According to DFT-r2SCAN, Zn$_2$Ga$_8$Sn (Cmmm) has a density of states at the Fermi level of 0.36 per eV per atom. According to DFT-r2SCAN, Mg6Cu16Si7 (Fm-3m) has an imaginary part of the interband dielectric function at 3 eV of 19 and an imaginary part of the interband dielectric function at 5 eV of 5.4. According to DFT-r2SCAN, Sr$_4$Ag$_2$Zn (R$\bar{3}$m) has a bare Drude plasma energy of 3.20 eV, an energy of the lowest-lying plasmon of 7.24 eV, a localised surface plasmon Q factor (−ε$_1$/ε$_2$) for 633 nm light of 1.5, a solar absorptance of an opaque sample of 35 %, a T$_{vis}$ of a 10 nm film of 62 % and a width of the hyperbolic frequency range of 0.00 eV. At the r2SCAN+U level, Li$_2$MnCrO$_4$ (C2/c) shows an electron density-of-states effective mass of 5.6 m0, a CB effective density of states at room temperature of 3.3e+20 cm^-3, an energy offset of the next same-spin conduction band of 1.23 eV, an effective mass (holes) of 2.6 m0, a m*$_{DOS}$,h of 6.1 m0 and an effective density of states in the valence band at room temperature of 3.8e+20 cm^-3. According to r2SCAN with spin–orbit coupling, gallium orthoarsenate (GaAsO$_4$) (Cmcm) has an electronic band gap at the r2SCAN+SOC level of 2.77 eV. At the DFT-r2SCAN level, Ag$_3$In$_8$Ga (Pm$\bar{3}$m) shows an E$_{form}$ of -0.05 eV atom⁻¹. According to DFT-r2SCAN, SrZrPt2Ga2 (P-3m1) has a mean Sr Bader volume of 19.7 Å³, a mean Zr Bader volume of 13.4 Å³, a mean Pt Bader volume of 28.2 Å³ and a mean Ga Bader volume of 17.8 Å³. According to DFT-r2SCAN, LiPdAlF$_6$ (P$\bar{3}$1c) has a B/G of 2.11, a longitudinal wave velocity of 5.86 km s⁻¹, a transverse sound velocity of 3.16 km s⁻¹, an average acoustic velocity of 3.53 km s⁻¹, a T$_D$ of 474 K and a κ$_L$,min of 1.4 W/(m K). At the r2SCAN+rVV10 level, C13H14ClNO2S2 (P21) shows a minimum C–Cl interatomic distance of 1.74 Å. At the r2SCAN+rVV10 level, rhodium pentafluoride (RhF$_5$) (C2/c) shows a B/G of 1.51, a longitudinal wave velocity of 3.37 km s⁻¹, a transverse sound velocity of 2.00 km s⁻¹, an average acoustic velocity of 2.21 km s⁻¹, a T$_D$ of 285 K and a κ$_L$,min of 0.77 W/(m K). According to r2SCAN+rVV10, Rb$_2$KLuBr$_6$ (Fm$\bar{3}$m) has an energy separation between the two highest valence bands of 0.00 eV. According to DFT-r2SCAN, CsCmO3 (Pm-3m) has a real part of the dielectric constant at a wavelength of 633 nm of -3.3 and an imaginary permittivity ε″ at 633 nm of 3.4. According to DFT-r2SCAN, Sc$_3$MgCu$_4$ (R$\bar{3}$m) has a width of the hyperbolic frequency range of 0.00 eV and a ⟨ε$_2$^inter⟩ (800–2500 nm) of 31. At the DFT-r2SCAN level, Cs2GdYO4 (P-3m1) shows a Cs 5p PDOS per atom integrated over occupied states of 5.9, a DOS-weighted average of E − E$_{VBM}$ over occupied Cs 5p states of -7.98 eV, a Gd 5d PDOS per atom integrated over occupied states of 1.2, a DOS-weighted average of E − E$_{VBM}$ over occupied Gd 5d states of -1.71 eV, a Gd 4f PDOS per atom integrated over occupied states of 7.1 and a DOS-weighted average of E − E$_{VBM}$ over occupied Gd 4f states of -2.10 eV. At the r2SCAN+rVV10 level, Na$_3$Ca$_2$TaSe$_6$ (C2/m) shows a volume of 24.2 A^3/atom. At the DFT-r2SCAN level, Ca2Pd3Ga4 (Fmmm) shows a ρ × λ (worst axis) of 25.0 ×10⁻¹⁶ Ω m².